Simulation summary

r2SCAN+SOC predicts that hexagonal PbS (P6<sub>3</sub>/mmc, #194) has an energy relative to the rocksalt structure of 64.46 meV/atom.

PET-OMAD-S (machine-learned potential) gives CsCl-type LiI an energy relative to the rocksalt structure of 275.0 meV/atom.